First-principles data

We ran PBEsol on Au at the Co position in delafossite PdCoO2 [R-3m, no. 166] (1 in 7) and found that its density of states within about 0.4 eV of the Fermi energy is 0.456 states/eV per atom.

We ran HSE06 on Ag2CuAl4 [Imm2] and found that its density of states within about 0.4 eV of the Fermi energy is 0.283 states/eV per atom.

When monoclinic Ru5Ge [P2/m, no. 10] is calculated with LAK, the density of states within about 0.4 eV of the Fermi energy is 1.013 states/eV per atom.

We ran AM05 on a neutral O interstitial in In5AlN5As [P1] (24-atom cell) and found that its density of states within about 0.4 eV of the Fermi energy is 0.066 states/eV per atom.